Simulation summary

Compound & Space group & System & Method & Remark & Result \\
\hline
In5Al2SiSb6 & P1 & close pair & GGA-PBEsol & - & energy change ΔE on forming the pair from isolated defects 0.163 eV \\
Ti$_3$Sn & - & film, in (110) orientation,, ca. 10 Å thick, outermost tin exchanged for silicon & GGA-PBEsol & doubtful & magnetization M 0.1 μ_B/atom \\
monoclinic ordered In$_{0.5}$Al$_{0.5}$Sb & Pm & - & HISS & - & computed largest eigenvalue gap in the neighborhood of the Fermi level 1.680 eV; computed energy gap between occupied and unoccupied states 1.680 eV \\
rhombohedral Pt$_2$CuIn$_4$ & R$\bar{3}$m & - & DFT-LDA & - & mean density of states in a window of roughly ±0.2 eV centred on E$_F$ 0.439 states/eV per atom \\
tetragonal BaIrGe & P4/nmm & - & r²SCAN & - & length of lattice vector a 4.201 Å; length of lattice vector c 10.03 Å; density ρ 7.544 g/cc; average nearest-neighbour interatomic distance 2.765 Å; shortest interatomic distance 2.468 Å \\
monoclinic indium(III) chloride (InCl$_3$) & C2/m & - & PET-OMat-S+D3(BJ) (machine-learned potential) & - & bulk modulus B$_0$ 16 GPa \\
trigonal ordered Cd$_{0.75}$Zn$_{0.25}$S$_{0.5}$Te$_{0.5}$ & P3m1 & (11$\bar{2}$0) slab, 4.3 Å thick film & HSE & - & average nearest-neighbour interatomic distance 2.467 Å; film thickness (nucleus to nucleus) 3.154 Å; shortest interatomic distance 2.269 Å \\
orthorhombic ordered Hf$_2$Sb$_{0.25}$As$_{0.75}$ & Amm2 & - & r²SCAN & - & average nearest-neighbor distance around Sb (CN = 9) 2.888 Å \\
Sn3Ge2Se10 & P-1 & neutral Sn interstitial, 30-atom cell, from the pure elements & r2SCAN+D3(BJ) & - & formation energy -0.2 eV \\
tetragonal La$_2$Ta$_2$O$_5$Se$_2$ & I4/mmm & neutral Se monovacancy (VSe), 33-atom simulation cell, with respect to the elemental phases & PET-MAD-S 1.6 (machine-learned potential) & - & formation energy 4.3 eV \\
Heusler TiCo$_2$Al & Fm$\bar{3}$m & Ta substitutional on Co (TaCo), 12.5% Ta-doped & PBEsol+DMFT & - & max. long-lived d moment (PM state) 0.418 Bohr magnetons; largest equal-time local magnetic moment of any d shell 1.591 Bohr magnetons \\
hexagonal ZrPtGa & P6$_3$/mmc & - & v2-sregTM & - & mean density of states in a window of roughly ±0.4 eV centred on E$_F$ 0.599 states/eV per atom \\
monoclinic ordered Sn$_{0.25}$Ge$_{0.75}$Se$_2$ & C2 & - & DFT-LDA & - & effective mass of electrons 0.26 mₑ \\
tetragonal CaRhBi$_2$ & P4/nmm & - & AM05 & - & mean density of states in a window of roughly ±0.4 eV centred on E$_F$ 0.615 states/eV per atom \\
L12 YPd$_3$ & Pm$\bar{3}$m & neutral Pd monovacancy (VPd), 32-atom host supercell, Pd-rich regime & r²SCAN & - & formation energy 1.6 eV \\
tetragonal LiCu$_2$TaSe$_4$ & P$\bar{4}$2m & As substitutional on Se (AsSe), substituted fraction x = 1/16 & MACE-MPA-0 (machine-learned potential) & - & energy of substitution 1.6 eV \\
monoclinic Sn$_5$Ge$_9$ & Cm & neutral Sn monovacancy (VSn) (site 2 of 5), 42-atom host supercell, Ge-rich regime & SevenNet-0 (machine-learned potential) & - & formation energy 1.1 eV \\
SrMg6Au4 & P-6m2 & neutral O interstitial, 33-atom cell & WC & - & mean density of states in a window of roughly ±0.4 eV centred on E$_F$ 0.390 states/eV per atom \\
trigonal GeSeTe & P3m1 & isolated sheet, 2-layer & HSE06+D3(BJ) & - & computed energy band gap 0.0 eV \\
TeI4 & P-1 & Se substituting for I (1-fold site), 1 in 24 & HSE06+D3(BJ) & doubtful & net magnetic moment of the simulation cell (spin only) 1 Bohr magnetons \\
cubic Y$_6$In$_2$O & Fm$\bar{3}$m & Pb substitutional on In (PbIn), substituted fraction x = 1/8 & GGA-PBEsol & - & mean density of states in a window of roughly ±0.4 eV centred on E$_F$ 0.912 states/eV per atom \\
cubic Ba$_2$TbSbO$_6$ & Fm$\bar{3}$m & - & r²SCAN & - & highest spin moment of any atom 5.863 Bohr magnetons \\
orthorhombic MgHg$_2$Se$_3$ & Imm2 & (010) slab, 12.9 Å thick film & HSE & - & average nearest-neighbour interatomic distance 2.593 Å; film thickness (nucleus to nucleus) 11.00 Å; shortest interatomic distance 2.565 Å \\
tetragonal SrRuRhP$_2$ & I$\bar{4}$m2 & (100) slab, 5.9 Å thick film & HSE03 & - & computed energy band gap 0.0 eV \\